{"compound": "Ni3Al4", "space_group": "C2/m, #12", "system": "+2.4% biaxial strain parallel to (100), zero out-of-plane strain", "method": "EAM (force field)", "energy relative to the unstrained cell [meV/atom]": 13.55, "mean in-plane stress, positive in tension [GPa]": 6.032}
{"compound": "P", "system": "sheet, -1.6% biaxial strain in its plane", "method": "revPBE", "energy relative to the unstrained cell [meV/atom]": 4.917, "mean in-plane stress, positive in tension [N/m]": -1.291}
{"compound": "Si2GeSn", "space_group": "P3m1", "system": "+1% biaxial strain in the (0001) plane", "method": "GFN1-xTB (tight binding)", "energy relative to the unstrained cell [meV/atom]": 1.989, "mean in-plane stress, positive in tension [GPa]": 1.220}
{"compound": "KNbCl6", "space_group": "F-43m", "system": "+1.6% biaxial strain in the (001) plane", "method": "SevenNet-l3i5+D3(BJ) (machine-learned potential)", "energy relative to the unstrained cell [meV/atom]": 0.498, "mean in-plane stress, positive in tension [GPa]": 0.155}
{"compound": "GeSi11", "space_group": "Cm, #8", "system": "+3.6% biaxial strain parallel to (001)", "method": "PET-MAD-S 1.6 (machine-learned potential)", "energy relative to the unstrained cell [meV/atom]": 26.19, "mean in-plane stress, positive in tension [GPa]": 5.538}
{"compound": "Cs2TeI6", "space_group": "Fm-3m, #225", "system": "uniaxial strain ∥ [111]: -1%", "method": "DFT-PBEsol", "energy relative to the unstrained cell [meV/atom]": 0.277, "uniaxial stress, positive in tension [GPa]": -0.197}
{"compound": "ordered Sn0.5Si0.5O2", "space_group": "C2221, #20", "system": "-1% biaxial strain parallel to (001)", "method": "DFT-PBEsol", "energy relative to the unstrained cell [meV/atom]": 0.417, "mean in-plane stress, positive in tension [GPa]": -0.211}
{"compound": "ordered Si0.5Ge0.5", "space_group": "R-3m, #166", "system": "+1% biaxial strain parallel to (0001)", "method": "DFT-PBE", "energy relative to the unstrained cell [meV/atom]": 2.415, "mean in-plane stress, positive in tension [GPa]": 1.746}
{"compound": "Ba4FeNiO8", "space_group": "Pc, #7", "system": "+2.25% biaxial strain parallel to (001), zero out-of-plane strain", "method": "CHGNet 0.3.0 (machine-learned potential)", "energy relative to the unstrained cell [meV/atom]": 5.810, "mean in-plane stress, positive in tension [GPa]": 2.310}
{"compound": "TiTa2Al9", "space_group": "Fmmm, #69", "system": "+0.5% biaxial strain parallel to (001)", "method": "EAM (force field)", "energy relative to the unstrained cell [meV/atom]": 0.389, "mean in-plane stress, positive in tension [GPa]": 0.723}
{"compound": "rhombohedral BaTiO3", "space_group": "R3m", "system": "+2% uniaxial strain along [0001]", "method": "DFT-PBE", "energy relative to the unstrained cell [meV/atom]": 2.787, "uniaxial stress, positive in tension [GPa]": 3.482}
{"compound": "CdZn4S5", "space_group": "R3m", "system": "+2.4% biaxial strain in the (0001) plane", "method": "PET-OMAD-S (machine-learned potential)", "energy relative to the unstrained cell [meV/atom]": 9.567, "mean in-plane stress, positive in tension [GPa]": 3.058}
{"compound": "GeSi2", "space_group": "P3m1", "system": "-0.8% biaxial strain in the (11-20) plane", "method": "GFN1-xTB (tight binding)", "energy relative to the unstrained cell [meV/atom]": 1.460, "mean in-plane stress, positive in tension [GPa]": -1.285}
{"compound": "nitratine (NaNO3)", "space_group": "R-3c, #167", "system": "uniaxial strain ∥ [11-20]: +1%", "method": "DFT (r2SCAN)", "energy relative to the unstrained cell [meV/atom]": 0.106, "uniaxial stress, positive in tension [GPa]": 0.413}
{"compound": "Ti6BSi2", "space_group": "P-62m, #189", "system": "+1.6% biaxial strain parallel to (0001)", "method": "MACE-MPA-0 (machine-learned potential)", "energy relative to the unstrained cell [meV/atom]": 5.821, "mean in-plane stress, positive in tension [GPa]": 3.903}
{"compound": "ordered NbAs0.25P0.75", "space_group": "C2, #5", "system": "-3% [010] uniaxial strain, lateral dimensions fixed", "method": "MACE-MPA-0 (machine-learned potential)", "energy relative to the unstrained cell [meV/atom]": 14.01, "uniaxial stress, positive in tension [GPa]": -9.750}
{"compound": "VZr", "space_group": "Pm-3m, #221", "system": "uniaxial strain ∥ [001]: +2.4%", "method": "MACE-MPA-0 (machine-learned potential)", "energy relative to the unstrained cell [meV/atom]": 2.889, "uniaxial stress, positive in tension [GPa]": 2.099}
{"compound": "GeSe", "system": "two-dimensional crystal, +3% uniaxial strain along the shortest lattice vector", "method": "PET-OMat-S (machine-learned potential)", "energy relative to the unstrained cell [meV/atom]": 2.712, "uniaxial stress, positive in tension [N/m]": 0.661}
{"compound": "CdTe5", "space_group": "Pmna, #53", "system": "uniaxial strain ∥ [010]: +1%", "method": "PBE+D3(BJ)", "remark": "doubtful", "energy relative to the unstrained cell [meV/atom]": 0.693}
{"compound": "NaKNiF4", "space_group": "I4mm", "system": "-1.2% biaxial strain in the (001) plane", "method": "MACE-MPA-0 (machine-learned potential)", "energy relative to the unstrained cell [meV/atom]": 1.215, "mean in-plane stress, positive in tension [GPa]": -1.132}
{"compound": "cuprite (Cu2O)", "system": "+2.4% biaxial strain parallel to (110)", "method": "DFT-PBE", "energy relative to the unstrained cell [meV/atom]": 2.051, "mean in-plane stress, positive in tension [GPa]": 1.153}
{"compound": "BaCaSn2O6", "space_group": "P4/mmm", "system": "-1.6% biaxial strain in the (001) plane", "method": "MACE-MPA-0 (machine-learned potential)", "energy relative to the unstrained cell [meV/atom]": 7.220, "mean in-plane stress, positive in tension [GPa]": -5.342}
{"compound": "cubic BaZrO3", "system": "uniaxial strain ∥ [111]: +0.5%", "method": "RPBE", "energy relative to the unstrained cell [meV/atom]": 0.248, "uniaxial stress, positive in tension [GPa]": 1.039}
{"compound": "Cu3Al5", "space_group": "Pm, #6", "system": "+2% [100] uniaxial strain, lateral dimensions fixed", "method": "MACE-MPA-0 (machine-learned potential)", "energy relative to the unstrained cell [meV/atom]": 2.462, "uniaxial stress, positive in tension [GPa]": 2.657}
{"compound": "ordered Sc0.5Al0.5N", "space_group": "P-6m2, #187", "system": "[1-100]–[0001] shear strain: +1.5%", "method": "MACE-MPA-0 (machine-learned potential)", "energy relative to the unstrained cell [meV/atom]": 1.195, "shear stress [GPa]": 2.183}
{"compound": "ordered AlAs0.25P0.75", "space_group": "P-43m, #215", "system": "-0.75% biaxial strain parallel to (111)", "method": "DFT-PBEsol", "energy relative to the unstrained cell [meV/atom]": 1.381, "mean in-plane stress, positive in tension [GPa]": -1.367}
{"compound": "Nb5C2N3", "space_group": "R-3m", "system": "+0.5% biaxial strain in the (10-10) plane", "method": "DFT-PBE", "energy relative to the unstrained cell [meV/atom]": 0.844, "mean in-plane stress, positive in tension [GPa]": 2.619}
{"compound": "GeSb2Se2Te2", "system": "two-dimensional crystal, biaxially strained in plane by -1.5%", "method": "PET-OMAD-S (machine-learned potential)", "energy relative to the unstrained cell [meV/atom]": 2.063, "mean in-plane stress, positive in tension [N/m]": -1.058}
{"compound": "ordered Ge0.75Si0.25", "space_group": "P-6m2, #187", "system": "uniaxial strain ∥ [0001]: -1%", "method": "DFT (LDA)", "energy relative to the unstrained cell [meV/atom]": 1.178, "uniaxial stress, positive in tension [GPa]": -1.790}
{"compound": "CuPt-type In0.5Ga0.5P", "system": "-2.4% biaxial strain parallel to (10-10)", "method": "PET-OMat-S+D3(BJ) (machine-learned potential)", "energy relative to the unstrained cell [meV/atom]": 11.42, "mean in-plane stress, positive in tension [GPa]": -3.433}
{"compound": "HfZrO4", "space_group": "Cmmm", "system": "+1.5% biaxial strain in the (001) plane, other dimensions held", "method": "DFT-PBE", "energy relative to the unstrained cell [meV/atom]": 6.924, "mean in-plane stress, positive in tension [GPa]": 5.936}
{"compound": "PtSi5C5Sn", "space_group": "P3m1, #156", "system": "uniaxial strain ∥ [1-100]: +2.4%", "method": "PET-OMat-S (machine-learned potential)", "energy relative to the unstrained cell [meV/atom]": 6.225, "uniaxial stress, positive in tension [GPa]": 6.569}